Relaxed structures from a DFT study of these cases:
- a Si vacancy with added 4 H near the interface of Si2N2O on Si(001)
- a Si vacancy near the interface of Si2N2O on Si(001)

They can include metastable forms and reference structures, such as a clean host or a free molecule. Learned potentials proposed many of the starting structures, and made any amorphous part.

A periodic cell (H12N50O25Si160), relaxed in r2SCAN:
247
Lattice="11.5491 0 0 0 11.5491 0 -0.0578 0.2343 28.0609" pbc="T T T"
O 7.359 7.461 0.109
N 11.326 0.236 0.173
N 3.501 3.332 0.358
Si 9.491 3.912 0.718
Si 6.536 11.484 0.673
Si 1.384 0.333 0.892
Si 5.101 3.7 0.915
Si 5.894 7.624 0.867
Si 1.368 7.767 0.911
Si 9.7 0.1 0.986
Si 10.483 7.806 0.983
Si 2.077 4.023 1.14
Si 1.906 9.81 2.029
Si 5.819 1.811 2.096
Si 9.627 5.87 2.068
Si 5.964 9.643 2.088
Si 9.529 2.064 2.246
Si 5.587 5.704 2.179
Si 9.761 9.672 2.24
Si 1.677 2.085 2.408
Si 1.93 5.98 2.362
Si 7.648 5.809 3.426
Si 3.905 9.757 3.366
Si 3.815 1.917 3.476
Si 7.627 1.989 3.58
Si 11.48 5.77 3.583
Si 7.79 9.618 3.55
Si 0.1 9.748 3.599
Si 11.365 2.041 3.734
Si 3.834 5.926 3.684
Si 3.84 0.043 4.872
Si 3.843 3.879 4.859
Si 7.679 3.939 4.88
Si 7.686 7.7 4.879
Si -0.003 7.764 4.89
Si 3.878 7.897 4.898
Si 7.706 11.578 4.891
Si 11.521 0.072 4.998
Si 11.486 3.946 5.036
Si 5.77 0.057 6.24
Si 5.756 3.938 6.235
Si 9.609 7.748 6.247
Si 1.935 7.783 6.246
Si 1.937 0.067 6.278
Si 1.938 3.893 6.256
Si 9.549 3.938 6.315
Si 5.785 7.8 6.275
Si 9.585 11.591 6.312
Si 1.937 1.993 7.632
Si 5.78 2.007 7.588
Si 9.591 1.995 7.635
Si 1.953 5.831 7.589
Si 5.754 5.846 7.618
Si 9.599 5.857 7.645
Si 1.911 9.689 7.632
Si 5.783 9.715 7.641
Si 9.584 9.658 7.64
Si 0.013 5.816 8.939
Si -0.013 1.998 8.962
Si 3.867 2.017 8.968
Si 7.677 2.005 8.992
Si 3.84 5.825 8.988
Si 7.68 5.847 8.995
Si 3.85 9.696 8.988
Si 7.685 9.707 9.025
Si 11.528 9.67 8.973
Si 3.863 0.105 10.319
Si 0.004 3.918 10.335
Si 0.015 7.721 10.302
Si 3.834 7.751 10.325
Si 7.658 7.762 10.348
Si -0.016 11.617 10.295
Si 7.699 0.104 10.37
Si 3.841 3.91 10.376
Si 7.706 3.918 10.37
Si 1.906 0.16 11.627
Si 9.629 7.724 11.625
Si 5.769 0.097 11.717
Si 1.888 3.899 11.738
Si 5.783 3.908 11.728
Si 9.652 3.899 11.737
Si 5.732 7.72 11.702
Si 1.92 7.766 11.689
Si 9.652 11.637 11.701
Si 9.64 9.649 12.941
Si 1.915 9.772 12.93
Si 2.427 1.993 13.008
Si 9.592 5.853 13.048
Si 5.716 9.674 12.98
Si 5.955 2.01 13.108
Si 9.764 1.976 13.147
Si 5.759 5.805 13.111
Si 1.926 5.855 13.088
H 4.827 2.061 14.07
Si 7.685 9.529 14.205
H 1.417 1.93 14.323
Si 3.781 9.697 14.321
Si 0.013 9.835 14.273
Si 11.507 5.992 14.381
Si 7.859 1.925 14.513
Si 3.846 5.82 14.496
Si 7.694 5.76 14.459
Si 11.417 2.054 14.851
H 3.876 1.119 15.523
H 3.309 2.93 15.585
Si 7.668 11.355 15.592
Si 7.614 7.726 15.728
Si 3.77 7.814 15.714
Si -0.015 8.003 15.667
Si 7.828 3.873 15.901
Si 0.005 4.238 15.901
Si 3.816 11.277 16.025
Si 11.424 11.46 15.982
Si 3.773 4.194 16.221
Si 9.561 8.208 16.923
Si 5.892 10.632 16.942
Si 1.841 7.881 17.108
Si 5.666 8.143 17.056
Si 5.894 3.659 17.238
Si 9.352 11.1 17.187
Si 1.817 11.082 17.298
Si 9.721 4.428 17.351
Si 1.793 4.718 17.406
O 9.281 0.994 18.015
N 1.865 9.434 18.022
N 1.649 6.357 18.085
N 9.092 9.575 18.071
N 6.082 2.18 18.27
H 10.079 3.342 18.289
O 5.317 7.242 18.425
O 1.489 3.526 18.519
Si 9.762 6.583 18.498
N 1.921 0.667 18.619
N 6.316 4.682 18.635
Si 6.158 0.481 18.742
N 8.244 7.151 19.108
Si 1.722 2.214 19.433
Si 5.504 5.966 19.431
Si 8.851 1.449 19.5
Si 6.643 3.251 19.514
Si 8.283 8.844 19.497
N 4.849 11.212 19.618
Si 3.308 0.348 19.725
Si 1.088 6.584 19.735
N 10.991 7.053 19.696
Si 1.629 9.462 19.722
N 7.498 0.471 19.892
H 7.901 6.669 19.934
O 6.799 9.38 19.945
N 3.369 2.055 19.973
N 8.242 3.008 19.977
N 4.104 5.134 20.005
O 0.051 9.674 20.061
N 2.082 7.927 20.384
O 10.127 1.164 20.457
N 2.506 10.639 20.623
Si 4.115 3.412 20.674
N 1.331 5.318 20.803
O 6.263 6.474 20.84
Si 10.821 8.419 20.754
Si 5.5 10.009 20.763
O 5.708 3.116 20.852
N 0.805 2.49 20.953
N 9.2 8.79 20.968
Si 2.995 5.474 21.253
N 4.715 8.588 21.445
Si 7.488 0.335 21.608
Si 10.843 2.068 21.604
Si 8.428 3.265 21.693
O 10.04 3.496 21.795
Si 1.336 3.903 21.8
Si 3.067 8.133 21.836
N 3.053 3.879 21.886
N 6.02 11.134 22
H 7.686 4.441 22.126
Si 5.898 7.451 22.118
O -0.034 8.223 22.213
Si 2.413 10.784 22.298
N 8.708 10.98 22.357
N 8.032 1.773 22.502
N 3.047 6.581 22.532
Si 8.664 9.297 22.509
O 3.604 0.194 22.723
N 7.147 8.483 22.767
O 1.063 11.42 22.862
N 2.594 9.268 23.013
Si 5.124 0.327 23.226
N 10.745 1.426 23.228
Si 9.13 0.72 23.425
N 5.165 2.039 23.388
H 6.046 2.534 23.433
N 0.8 4.26 23.447
N 5.375 6.382 23.471
H 6.752 8.824 23.645
Si 11.089 8.085 23.771
Si 0.806 1.089 23.903
O 7.943 6.065 23.861
N 10.53 6.503 23.942
N 9.715 9.124 23.94
N 2.194 2.125 23.966
Si 3.77 5.972 24.003
Si 3.869 2.608 24.307
Si 11.313 5.105 24.431
N 3.49 4.315 24.452
Si 6.524 5.966 24.613
Si 1.884 3.678 24.679
Si 2.189 9.371 24.667
Si 9.204 5.945 24.822
N 5.394 11.354 24.82
N 0.871 8.228 24.866
N 8.509 11.569 24.918
N 9.866 4.355 25.015
H 1.78 10.708 24.975
H 5.211 10.407 25.125
O 6.551 4.463 25.22
Si 9.192 10.039 25.301
N 3.205 6.79 25.414
O 0.561 0.721 25.465
O 6.432 7.108 25.779
O 3.453 9.303 25.756
N 0.666 5.537 25.88
Si 1.509 6.987 25.884
N 4.122 2.075 25.973
Si 5.408 0.97 26.075
N 6.852 1.954 26.15
O 8.063 9.196 26.131
O 8.914 6.688 26.239
N 9.784 1.742 26.327
N 1.625 3.24 26.343
O 10.405 10.495 26.294
Si 8.248 0.985 26.378
Si 9.754 3.437 26.445
Si 10.97 0.483 26.552
Si 6.869 3.623 26.598
Si 7.696 7.702 26.61
Si 3.551 7.945 26.658
Si 2.937 2.433 27.148
Si 0.791 4.422 27.263
N 8.362 3.886 27.365
N 1.992 7.669 27.4
O 5.441 11.65 27.461
O 5.773 4.245 27.57
H 10.032 8.179 27.629
N 10.782 3.985 27.694
O 4.721 8.021 27.733
O 2.407 1.01 27.786
N 8.137 0.289 28.009

A periodic cell (H12N50O25Si160), relaxed in r2SCAN:
247
Lattice="11.5491 0 0 0 11.5491 0 -0.0578 0.2343 28.0609" pbc="T T T"
O 7.36 7.463 0.109
N 11.327 0.234 0.172
N 3.502 3.332 0.358
Si 9.493 3.911 0.717
Si 6.537 11.482 0.672
Si 1.384 0.333 0.891
Si 5.102 3.699 0.916
Si 5.895 7.625 0.867
Si 1.369 7.767 0.909
Si 9.701 0.099 0.986
Si 10.483 7.806 0.984
Si 2.078 4.023 1.139
Si 1.905 9.809 2.029
Si 5.818 1.81 2.097
Si 9.626 5.87 2.07
Si 5.964 9.642 2.089
Si 9.529 2.063 2.246
Si 5.587 5.704 2.18
Si 9.761 9.672 2.242
Si 1.677 2.085 2.407
Si 1.929 5.979 2.36
Si 7.646 5.81 3.43
Si 3.904 9.757 3.366
Si 3.813 1.916 3.476
Si 7.627 1.989 3.581
Si 11.479 5.77 3.584
Si 7.789 9.617 3.555
Si 0.1 9.747 3.6
Si 11.364 2.04 3.734
Si 3.832 5.925 3.684
Si 3.836 0.043 4.872
Si 3.84 3.878 4.859
Si 7.676 3.937 4.882
Si 7.682 7.7 4.887
Si -0.003 7.763 4.892
Si 3.874 7.896 4.899
Si 7.703 11.579 4.895
Si 11.519 0.072 4.998
Si 11.483 3.946 5.036
Si 5.765 0.057 6.242
Si 5.751 3.937 6.237
Si 1.933 0.067 6.28
Si 1.935 3.893 6.258
Si 9.547 3.937 6.317
Si 9.61 7.747 6.251
Si 1.933 7.783 6.251
Si 5.776 7.801 6.281
Si 9.584 11.591 6.314
Si 1.93 1.993 7.634
Si 5.773 2.007 7.592
Si 9.588 1.994 7.639
Si 1.951 5.828 7.593
Si 5.746 5.844 7.62
Si 9.599 5.854 7.648
Si 1.908 9.691 7.636
Si 5.772 9.719 7.647
Si 9.579 9.658 7.642
Si 0.012 5.812 8.946
Si -0.016 1.996 8.969
Si 3.857 2.019 8.972
Si 7.671 2.006 8.992
Si 3.834 5.82 8.997
Si 7.675 5.85 8.99
Si 3.839 9.707 9.002
Si 7.677 9.707 9.024
Si 11.524 9.668 8.977
Si 3.844 0.121 10.341
Si -0.007 3.914 10.348
Si 0.013 7.719 10.305
Si 3.835 7.752 10.324
Si 7.656 7.762 10.347
Si 11.513 11.614 10.304
Si 7.688 0.102 10.366
Si 3.834 3.903 10.391
Si 7.702 3.924 10.362
Si 1.882 0.129 11.646
Si 9.626 7.723 11.626
Si 5.762 0.098 11.718
Si 9.629 0.097 11.711
Si 5.785 3.916 11.723
Si 9.634 3.89 11.744
Si 5.732 7.721 11.703
Si 1.924 7.76 11.685
Si 1.883 3.922 11.753
Si 1.91 9.748 12.943
Si 9.637 9.65 12.938
Si 9.591 5.85 13.047
Si 5.716 9.674 12.981
Si 1.776 1.985 13.105
Si 5.938 2.017 13.095
Si 5.759 5.808 13.112
Si 1.921 5.868 13.1
Si 9.713 1.976 13.17
H 3.056 1.931 13.837
H 4.795 2.087 14.032
Si 7.685 9.528 14.206
Si 3.786 9.697 14.325
Si 0.009 9.827 14.275
Si 11.502 5.989 14.388
Si 7.812 1.924 14.518
Si 3.848 5.821 14.5
Si 7.695 5.76 14.459
Si 0.002 2.046 14.691
H 3.936 1.117 15.566
H 3.328 2.922 15.642
Si 7.671 11.352 15.595
Si 7.619 7.724 15.728
Si 3.776 7.815 15.721
Si -0.014 7.999 15.663
Si 7.832 3.875 15.9
Si 0.032 4.199 15.862
Si 11.458 11.495 15.937
Si 3.836 11.268 16.04
Si 3.784 4.205 16.237
Si 9.569 8.215 16.917
Si 5.907 10.618 16.951
Si 1.841 7.88 17.106
Si 5.675 8.138 17.06
Si 5.906 3.667 17.243
Si 9.379 11.115 17.17
Si 9.75 4.417 17.324
Si 1.821 11.084 17.289
Si 1.791 4.716 17.396
O 9.294 1 18.011
N 1.862 9.435 18.016
N 1.646 6.355 18.078
N 9.108 9.587 18.059
N 6.091 2.181 18.268
H 10.084 3.344 18.285
O 5.324 7.238 18.428
O 1.489 3.527 18.514
Si 9.771 6.583 18.483
N 1.925 0.667 18.613
N 6.329 4.683 18.642
Si 6.165 0.482 18.74
N 8.254 7.157 19.094
Si 1.726 2.215 19.426
Si 5.513 5.964 19.436
Si 8.861 1.449 19.497
Si 6.651 3.249 19.516
Si 8.294 8.85 19.486
N 4.855 11.214 19.616
Si 3.313 0.348 19.719
Si 1.093 6.581 19.73
N 10.996 7.05 19.69
Si 1.632 9.462 19.717
N 7.507 0.472 19.889
H 7.909 6.677 19.921
O 6.808 9.381 19.939
N 3.373 2.057 19.966
N 8.251 3.006 19.977
N 4.113 5.133 20.007
O 0.056 9.671 20.061
N 2.088 7.925 20.378
O 10.134 1.161 20.456
N 2.511 10.638 20.618
Si 4.121 3.41 20.672
Si 10.825 8.415 20.749
N 1.338 5.317 20.8
O 6.274 6.475 20.842
Si 5.508 10.01 20.758
N 0.811 2.489 20.949
O 5.713 3.111 20.852
N 9.205 8.79 20.962
Si 3.001 5.473 21.252
N 4.722 8.588 21.442
Si 7.496 0.336 21.605
Si 10.85 2.066 21.602
Si 8.437 3.264 21.692
O 10.048 3.495 21.795
Si 1.341 3.902 21.797
Si 3.072 8.133 21.83
N 3.059 3.877 21.884
N 6.027 11.134 21.997
H 7.694 4.439 22.126
Si 5.904 7.452 22.117
O -0.031 8.215 22.208
Si 2.419 10.783 22.292
N 8.714 10.979 22.354
N 8.038 1.772 22.501
N 3.052 6.581 22.53
Si 8.671 9.296 22.503
O 3.61 0.192 22.719
N 7.153 8.484 22.765
O 1.07 11.42 22.859
N 2.597 9.267 23.008
Si 5.13 0.326 23.223
N 10.751 1.425 23.227
Si 9.136 0.719 23.423
N 5.17 2.038 23.389
H 6.05 2.535 23.428
N 0.805 4.259 23.445
N 5.379 6.384 23.471
H 6.759 8.829 23.642
Si 11.092 8.081 23.766
Si 0.811 1.087 23.901
O 7.945 6.064 23.863
N 10.532 6.501 23.942
N 9.721 9.123 23.935
N 2.199 2.124 23.966
Si 3.774 5.972 24.001
Si 3.874 2.607 24.306
Si 11.316 5.103 24.429
N 3.494 4.314 24.45
Si 6.527 5.966 24.614
Si 1.888 3.676 24.677
Si 2.192 9.369 24.661
Si 9.207 5.943 24.823
N 5.397 11.352 24.818
N 0.875 8.225 24.862
N 8.513 11.567 24.916
N 9.869 4.353 25.015
H 1.781 10.704 24.971
H 5.209 10.406 25.123
O 6.553 4.462 25.221
Si 9.197 10.036 25.297
N 3.208 6.789 25.414
O 0.565 0.719 25.464
O 6.434 7.106 25.781
O 3.456 9.302 25.752
N 0.668 5.536 25.879
Si 1.511 6.986 25.882
N 4.125 2.075 25.973
Si 5.411 0.969 26.073
N 6.855 1.952 26.148
O 8.069 9.193 26.127
O 8.917 6.685 26.241
N 9.787 1.74 26.327
N 1.628 3.24 26.341
O 10.409 10.493 26.292
Si 8.251 0.982 26.375
Si 9.757 3.435 26.445
Si 10.973 0.481 26.55
Si 6.871 3.621 26.597
Si 7.699 7.701 26.61
Si 3.553 7.944 26.656
Si 2.939 2.432 27.147
Si 0.793 4.422 27.261
N 8.364 3.883 27.364
N 1.993 7.67 27.398
O 5.443 11.649 27.459
O 5.776 4.242 27.571
H 10.03 8.18 27.631
N 10.784 3.983 27.695
O 4.721 8.022 27.733
O 2.408 1.01 27.786
N 8.139 0.287 28.008

A periodic cell (H12N50O25Si160, charge +1, net moment 1 μB), relaxed in r2SCAN:
247
Lattice="11.5491 0 0 0 11.5491 0 -0.0578 0.2343 28.0609" pbc="T T T"
O 7.364 7.459 0.112
N 11.33 0.237 0.175
N 3.506 3.331 0.361
Si 9.494 3.914 0.715
Si 6.543 11.482 0.672
Si 1.388 0.334 0.89
Si 5.106 3.7 0.915
Si 5.901 7.623 0.868
Si 1.374 7.769 0.911
Si 9.705 0.101 0.986
Si 10.489 7.807 0.981
Si 2.082 4.025 1.14
Si 1.913 9.811 2.026
Si 5.824 1.81 2.095
Si 9.633 5.871 2.066
Si 5.973 9.641 2.089
Si 9.535 2.066 2.244
Si 5.596 5.703 2.181
Si 9.768 9.673 2.237
Si 1.683 2.087 2.406
Si 1.937 5.981 2.36
Si 7.658 5.809 3.426
Si 3.913 9.757 3.361
Si 3.821 1.916 3.471
Si 7.634 1.988 3.578
Si 11.486 5.769 3.578
Si 7.8 9.617 3.55
Si 0.108 9.748 3.595
Si 11.37 2.04 3.73
Si 3.841 5.925 3.682
Si 3.848 0.043 4.866
Si 3.852 3.878 4.854
Si 7.688 3.937 4.877
Si 7.699 7.699 4.88
Si 0.007 7.763 4.882
Si 3.886 7.897 4.893
Si 7.715 11.578 4.889
Si 11.529 0.072 4.992
Si 11.494 3.946 5.03
Si 5.778 0.057 6.234
Si 1.946 3.894 6.248
Si 5.764 3.938 6.229
Si 9.627 7.747 6.246
Si 1.942 7.782 6.238
Si 1.944 0.065 6.27
Si 9.56 3.937 6.312
Si 5.794 7.8 6.266
Si 9.596 11.59 6.308
Si 1.946 1.992 7.62
Si 5.792 2.008 7.581
Si 9.601 1.993 7.632
Si 1.961 5.83 7.58
Si 5.766 5.847 7.607
Si 9.61 5.853 7.643
Si 1.92 9.689 7.623
Si 5.796 9.714 7.631
Si 9.596 9.659 7.637
Si 0.027 5.818 8.938
Si 0.005 1.997 8.957
Si 3.874 2.019 8.954
Si 7.689 2.006 8.987
Si 3.85 5.836 8.972
Si 7.689 5.852 8.986
Si -0.007 9.666 8.973
Si 3.86 9.686 8.972
Si 7.695 9.702 9.016
Si 3.899 0.1 10.293
Si -0.004 3.91 10.334
Si 0.017 7.719 10.304
Si 3.845 7.752 10.322
Si 7.663 7.762 10.344
Si 11.526 11.622 10.295
Si 7.714 0.098 10.353
Si 3.874 3.917 10.352
Si 7.719 3.924 10.355
Si 9.629 7.724 11.624
Si 1.941 11.613 11.597
Si 5.802 3.921 11.715
Si 9.65 3.906 11.744
Si 1.919 3.994 11.711
Si 5.74 7.718 11.7
Si 1.927 7.763 11.679
Si 5.79 11.63 11.7
Si 9.65 11.631 11.71
Si 2.17 1.996 12.876
Si 9.636 9.644 12.945
Si 1.919 9.735 12.964
Si 5.721 9.668 12.979
Si 5.907 2.006 13.067
Si 9.709 1.977 13.144
Si 5.763 5.808 13.111
Si 1.933 5.891 13.122
Si 9.587 5.86 13.053
H 4.676 2.053 13.914
Si 7.684 9.526 14.212
H 1.347 1.92 14.28
Si 3.796 9.688 14.332
Si 0.003 9.834 14.28
Si 11.497 6.001 14.388
Si 7.791 1.924 14.53
Si 3.86 5.826 14.51
Si 7.691 5.763 14.466
Si 11.344 2.058 14.896
H 3.87 1.112 15.508
H 3.29 2.935 15.583
Si 7.65 11.349 15.6
Si 7.612 7.727 15.739
Si 3.775 7.814 15.732
Si -0.016 8.007 15.682
Si 7.81 3.879 15.909
Si 0 4.254 15.914
Si 3.807 11.276 16.029
Si 11.415 11.448 15.997
Si 3.763 4.195 16.225
Si 9.558 8.21 16.933
Si 5.882 10.631 16.957
Si 1.842 7.882 17.122
Si 5.667 8.144 17.072
Si 9.334 11.102 17.198
Si 5.883 3.657 17.252
Si 1.815 11.082 17.313
Si 9.707 4.425 17.36
Si 1.791 4.721 17.423
O 9.275 0.998 18.015
N 1.865 9.435 18.027
N 1.646 6.359 18.092
N 9.084 9.577 18.073
N 6.078 2.18 18.274
H 10.081 3.333 18.283
O 5.315 7.241 18.432
O 1.485 3.522 18.519
Si 9.762 6.585 18.51
N 1.919 0.668 18.623
N 6.311 4.683 18.638
Si 6.153 0.484 18.755
N 8.241 7.153 19.107
Si 1.721 2.215 19.444
Si 5.5 5.965 19.443
Si 8.85 1.452 19.507
Si 6.643 3.252 19.521
Si 8.278 8.843 19.508
N 4.846 11.21 19.622
Si 3.307 0.347 19.736
Si 1.087 6.584 19.749
N 10.989 7.05 19.703
Si 1.625 9.462 19.732
N 7.498 0.473 19.895
H 7.891 6.669 19.93
O 6.795 9.382 19.941
N 3.369 2.056 19.973
N 8.243 3.012 19.977
N 4.101 5.132 20.009
O 0.044 9.67 20.055
N 2.08 7.927 20.389
O 10.13 1.165 20.454
N 2.5 10.639 20.628
Si 4.115 3.41 20.682
N 1.331 5.314 20.807
O 6.265 6.473 20.844
Si 10.818 8.42 20.762
Si 5.499 10.007 20.771
O 5.708 3.115 20.856
N 0.806 2.488 20.956
N 9.197 8.788 20.973
Si 2.994 5.472 21.261
N 4.715 8.585 21.446
Si 7.489 0.335 21.614
Si 10.843 2.066 21.608
Si 8.431 3.268 21.697
O 10.043 3.496 21.793
Si 1.336 3.9 21.809
Si 3.067 8.133 21.844
N 3.053 3.877 21.891
N 6.021 11.134 22.002
H 7.688 4.443 22.128
Si 5.898 7.449 22.125
O -0.033 8.229 22.216
Si 2.414 10.784 22.305
N 8.71 10.979 22.358
N 8.036 1.773 22.501
N 3.046 6.579 22.537
Si 8.664 9.297 22.517
O 3.606 0.198 22.714
N 7.144 8.487 22.769
O 1.063 11.419 22.867
N 2.598 9.269 23.019
Si 5.124 0.33 23.228
N 10.747 1.426 23.23
Si 9.133 0.719 23.428
N 5.167 2.041 23.389
H 6.048 2.534 23.443
N 0.801 4.258 23.451
N 5.376 6.381 23.474
H 6.746 8.833 23.644
Si 11.091 8.087 23.776
Si 0.808 1.089 23.907
O 7.944 6.068 23.862
N 10.534 6.504 23.943
N 9.715 9.124 23.944
N 2.196 2.125 23.969
Si 3.772 5.971 24.009
Si 3.872 2.608 24.31
Si 11.314 5.107 24.433
N 3.491 4.315 24.455
Si 6.527 5.966 24.616
Si 1.886 3.678 24.683
Si 2.194 9.373 24.674
Si 9.206 5.947 24.822
N 5.392 11.354 24.821
N 0.874 8.231 24.871
N 8.51 11.569 24.92
N 9.867 4.356 25.016
H 1.789 10.712 24.979
H 5.209 10.407 25.126
O 6.555 4.462 25.22
Si 9.193 10.039 25.306
N 3.208 6.791 25.418
O 0.564 0.721 25.468
O 6.433 7.108 25.782
O 3.458 9.304 25.762
N 0.671 5.536 25.881
Si 1.512 6.988 25.886
N 4.126 2.076 25.976
Si 5.411 0.969 26.078
O 8.064 9.197 26.135
N 6.854 1.953 26.152
O 8.917 6.689 26.24
N 9.788 1.743 26.329
N 1.629 3.239 26.347
O 10.406 10.496 26.299
Si 8.251 0.986 26.378
Si 9.757 3.438 26.445
Si 10.972 0.484 26.553
Si 6.871 3.623 26.598
Si 7.698 7.702 26.611
Si 3.556 7.944 26.662
Si 2.941 2.433 27.149
Si 0.794 4.423 27.264
N 8.365 3.886 27.366
N 1.996 7.668 27.403
O 5.445 11.648 27.463
O 5.777 4.247 27.571
H 10.038 8.178 27.627
N 10.785 3.985 27.695
O 4.723 8.018 27.74
O 2.413 1.009 27.788
N 8.142 0.289 28.011
